r2SCAN meta-GGA run on MnNi4Ga (C2/m) finished: Mn 3d partial density of states at the Fermi level per eV per Mn atom = 0.32, Ni 3d partial density of states at the Fermi level per eV per Ni atom = 0.73, Ga 4s partial density of states at the Fermi level per eV per Ga atom = 0.067, Ga 4p partial density of states at the Fermi level per eV per Ga atom = 0.18
r2SCAN meta-GGA run on CaMg2Ni (Cmcm) finished: Ca 3d partial density of states at the Fermi level per eV per Ca atom = 0.62, Ni 3d partial density of states at the Fermi level per eV per Ni atom = 0.49
r2SCAN meta-GGA run on Ca3ZnAl (Cmcm) finished: Ca 3d partial density of states at the Fermi level per eV per Ca atom = 0.47, Zn 3d partial density of states at the Fermi level per eV per Zn atom = 0.008, Al 3p partial density of states at the Fermi level per eV per Al atom = 0.74
r2SCAN meta-GGA run on PtAlO2 (R-3m) finished: Pt 5d partial density of states at the Fermi level per eV per Pt atom = 0.43, Al 3p partial density of states at the Fermi level per eV per Al atom = 0.002, O 2p partial density of states at the Fermi level per eV per O atom = 0.008
r2SCAN meta-GGA run on U2Re2C3 (C2/m) finished: U 6d partial density of states at the Fermi level per eV per U atom = 0.16, U 5f partial density of states at the Fermi level per eV per U atom = 0.98, Re 5d partial density of states at the Fermi level per eV per Re atom = 0.38, C 2p partial density of states at the Fermi level per eV per C atom = 0.079
r2SCAN meta-GGA run on La2PtAu (Amm2) finished: La 5d partial density of states at the Fermi level per eV per La atom = 1.06, La 4f partial density of states at the Fermi level per eV per La atom = 0.11, Pt 5d partial density of states at the Fermi level per eV per Pt atom = 0.12, Au 5d partial density of states at the Fermi level per eV per Au atom = 0.053
r2SCAN meta-GGA run on PdSb2O4 (P4/ncc) finished: Pd 4d partial density of states at the Fermi level per eV per Pd atom = 0.53, Sb 5s partial density of states at the Fermi level per eV per Sb atom = 0.001, Sb 5p partial density of states at the Fermi level per eV per Sb atom = 0.025, O 2p partial density of states at the Fermi level per eV per O atom = 0.035
r2SCAN meta-GGA run on Sc2IrIn8 (P4/mmm) finished: Sc 3d partial density of states at the Fermi level per eV per Sc atom = 0.60, Ir 5d partial density of states at the Fermi level per eV per Ir atom = 0.37, In 5s partial density of states at the Fermi level per eV per In atom = 0.078, In 5p partial density of states at the Fermi level per eV per In atom = 0.21
r2SCAN meta-GGA run on Y5Pd4Al (P4/mmm) finished: Y 4d partial density of states at the Fermi level per eV per Y atom = 0.66, Pd 4d partial density of states at the Fermi level per eV per Pd atom = 0.17, Al 3p partial density of states at the Fermi level per eV per Al atom = 0.26
r2SCAN meta-GGA run on NaCd4As3 (R-3m) finished: Cd 4d partial density of states at the Fermi level per eV per Cd atom = 0.00, As 4s partial density of states at the Fermi level per eV per As atom = 0.00, As 4p partial density of states at the Fermi level per eV per As atom = 0.011
r2SCAN meta-GGA run on η-carbide Mo4Ni2C finished: Mo 4d partial density of states at the Fermi level per eV per Mo atom = 0.80, Ni 3d partial density of states at the Fermi level per eV per Ni atom = 0.47, C 2p partial density of states at the Fermi level per eV per C atom = 0.13
r2SCAN meta-GGA run on YPdCu4 (P-6m2) finished: Y 4d partial density of states at the Fermi level per eV per Y atom = 1.07, Pd 4d partial density of states at the Fermi level per eV per Pd atom = 0.18, Cu 3d partial density of states at the Fermi level per eV per Cu atom = 0.15
r2SCAN meta-GGA run on Hf3NbN (Pm-3m) finished: Hf 5d partial density of states at the Fermi level per eV per Hf atom = 0.44, Nb 4d partial density of states at the Fermi level per eV per Nb atom = 0.77, N 2p partial density of states at the Fermi level per eV per N atom = 0.024
r2SCAN meta-GGA run on BaCuSi3 (I4mm) finished: Ba 5d partial density of states at the Fermi level per eV per Ba atom = 0.11, Cu 3d partial density of states at the Fermi level per eV per Cu atom = 0.050, Si 3p partial density of states at the Fermi level per eV per Si atom = 0.20
r2SCAN meta-GGA run on Heusler Cu2ZnAl finished: Cu 3d partial density of states at the Fermi level per eV per Cu atom = 0.049, Zn 3d partial density of states at the Fermi level per eV per Zn atom = 0.007, Al 3p partial density of states at the Fermi level per eV per Al atom = 0.28
r2SCAN meta-GGA run on Zr2Cu3Zn4 (Fmmm) finished: Zr 4d partial density of states at the Fermi level per eV per Zr atom = 1.59, Cu 3d partial density of states at the Fermi level per eV per Cu atom = 0.19, Zn 3d partial density of states at the Fermi level per eV per Zn atom = 0.018
r2SCAN meta-GGA run on Ce2Rh6P (Fm-3m) finished: Ce 5d partial density of states at the Fermi level per eV per Ce atom = 0.10, Ce 4f partial density of states at the Fermi level per eV per Ce atom = 0.40, Rh 4d partial density of states at the Fermi level per eV per Rh atom = 0.75, P 3p partial density of states at the Fermi level per eV per P atom = 0.099
r2SCAN meta-GGA run on LuPtGe (Pnma) finished: Lu 5d partial density of states at the Fermi level per eV per Lu atom = 0.42, Lu 4f partial density of states at the Fermi level per eV per Lu atom = 0.002, Pt 5d partial density of states at the Fermi level per eV per Pt atom = 0.20, Ge 4s partial density of states at the Fermi level per eV per Ge atom = 0.023, Ge 4p partial density of states at the Fermi level per eV per Ge atom = 0.31
r2SCAN meta-GGA run on Hf2BiP (R3m) finished: Hf 5d partial density of states at the Fermi level per eV per Hf atom = 0.15, Bi 6s partial density of states at the Fermi level per eV per Bi atom = 0.002, Bi 6p partial density of states at the Fermi level per eV per Bi atom = 0.028, P 3p partial density of states at the Fermi level per eV per P atom = 0.010
r2SCAN meta-GGA run on BaSr2Ag3 (P4/mmm) finished: Ba 5d partial density of states at the Fermi level per eV per Ba atom = 1.22, Sr 4d partial density of states at the Fermi level per eV per Sr atom = 1.00, Ag 4d partial density of states at the Fermi level per eV per Ag atom = 0.032
r2SCAN meta-GGA run on LaCo3Si7 (R-3c) finished: La 5d partial density of states at the Fermi level per eV per La atom = 0.083, La 4f partial density of states at the Fermi level per eV per La atom = 0.037, Co 3d partial density of states at the Fermi level per eV per Co atom = 0.28, Si 3p partial density of states at the Fermi level per eV per Si atom = 0.090
r2SCAN+rVV10 run on K3Ag2Cl6 (I4/mmm) finished: Ag 4d partial density of states at the Fermi level per eV per Ag atom = 0.26, Cl 3p partial density of states at the Fermi level per eV per Cl atom = 0.12
r2SCAN meta-GGA run on TaPd6Ag3 (P21/m) finished: Ta 5d partial density of states at the Fermi level per eV per Ta atom = 0.85, Pd 4d partial density of states at the Fermi level per eV per Pd atom = 0.25, Ag 4d partial density of states at the Fermi level per eV per Ag atom = 0.064
r2SCAN meta-GGA run on Ni5Si2 (C2/c) finished: Ni 3d partial density of states at the Fermi level per eV per Ni atom = 0.50, Si 3p partial density of states at the Fermi level per eV per Si atom = 0.24